cubic gallium arsenide, oxygen-vacancy pair (O_As–V_Ga), total magnetization (μB): 1 for q = -1, 0 for q = -2
functional: DFT (r2SCAN)
remark: this method missed its lab check
transition level above valence band (-1/-2): 0.35 eV
transition level below conduction band (-1/-2): 0.60 eV

an adlayer of SiF on Rh(100), 1.16 nm² cell
functional: rev-vdW-DF2
work function (0.9 per nm²): 5.65 eV
mean Bader charge per adsorbate (0.9 per nm²): 0.61 e
work function (5.2 per nm²): 6.48 eV
mean Bader charge per adsorbate (5.2 per nm²): 0.68 e
work function (7.7 per nm²): 6.71 eV
mean Bader charge per adsorbate (7.7 per nm²): 0.74 e

amorphous In-Zn oxide (In:Zn = 1:5), Zn atom (bonded to 4 O; 3.22 Å from the defect) at an O vacancy with one H 2.6 Å away (charge +1; as H on metal; the missing O was bonded to 1 In and 3 Zn; the metals nearest to the vacant site are Zn at 2.4 Å, Zn at 2.6 Å, Zn at 2.7 Å, In at 2.9 Å and Zn at 3.1 Å)
functional: DFT (r2SCAN)
remark: not checked against measurements; a learned potential made the glass; includes a lasting rearrangement of the glass; without the cell's charged background, about 0.2 eV higher per unit of positive charge; with the core hole its sign may differ
initial-state Zn 1s binding-energy shift (relative to its element's mean in the defect-free film): 0.18 eV
initial-state Zn 1s binding-energy shift (relative to the same atom without the defect): 0.21 eV

alpha-alumina (R-3c, #167), silicon-zirconium pair (Si_Al–Zr_Al), charge -1, spin 1/2, about C1 symmetry, nucleus: Zr with 6 O at 2.10 to 2.23 Å, part of the defect and with the most spin
functional: DD-PBE0 on HSE06 geometries
remark: this charge is never the stable one
net spin on the atom (in its Voronoi cell): 0.643 electrons